Simulation summary

Ta$_{2}$Na$_{3}$SbO$_{9}$ (No. 164); SevenNet-l3i5 (machine-learned potential) (remark: doubtful: the cell and its end members may not have kept one structure); energy relative to the composition-weighted average of NaTaO$_{3}$ and NaSbO$_{3}$ in their Pm$\bar{3}$m forms -25.93 meV atom⁻¹